Simulation summary

| Compound | Symmetry | Method | Remark | ΔHf [eV atom⁻¹] |
|---|---|---|---|---|
| Y-Pt-Cu compound Y₂PtCu | Amm2, orthorhombic | DFT (LDA) | doubtful: it includes the strain energy of another functional's geometry | -0.78 |